First-principles data

With r2SCAN, we obtain for Mg at the coincidence interface of Rh(111) with Si-terminated 3C-SiC(111) (most stable site, one solute atom per 0.75 nm², matched at 4:3 surface cells, rotated by 30°, SiC strained by 0.7% and 0.7%) (remark: an idealized interface, with no sites tried inside the SiC) a d_min(Mg-C) at the Mg solute of 2.64 angstrom, a d_min(Mg-Rh) at the Mg solute of 2.65 angstrom, a d_min(Mg-Si) at the Mg solute of 2.82 angstrom, a QTAIM charge of the Mg solute of 1.62 e and a volume of the Voronoi polyhedron around the Mg solute of 14.3 Å^3.